With r2SCAN, we obtain for Au$_2$NiPd$_3$ (P4/mmm, no. 123) (in the ferromagnetic phase) (remark: doubtful: it includes the strain energy of another functional's geometry) a ΔE$_f$ of -0.04 eV/atom.

Calculations on Nb$_{13}$LiO$_{33}$ (C2/m, no. 12) with HSE06 yield a lattice parameter a of 22.39 angstrom, a unit cell dimension b of 3.796 angstrom, a c-axis lattice parameter of 15.41 angstrom, a crystal density of 4.424 g/cm³, a mean nearest-neighbor separation of 1.866 angstrom and an angle between the a and c axes of the conventional cell of 91.80 deg.

With LDA, we obtain for In$_2$Ga$_2$B$_2$AsSb$_5$ (Pmm2, no. 25) (3 GPa) a density of states within about 0.4 eV of the Fermi energy of 0.055 states/eV per atom.

Calculations on ordered In$_{0.5}$Ga$_{0.5}$BN$_2$ (P3m1, no. 156) with PBEsol yield a bulk elastic modulus of 215 GPa.